Calculated properties

* Cs1 Ga1 H1 O10 P3 (#5): DD-r2SCANH with spin-orbit coupling calculated electronic band gap 9.62 eV
* Ce2 O6 U1 (#71): r2SCAN+U crystal density 8.34 g/cm^3, energy relative to competing phases 9 meV/atom, N(EF) 0.56 per eV per atom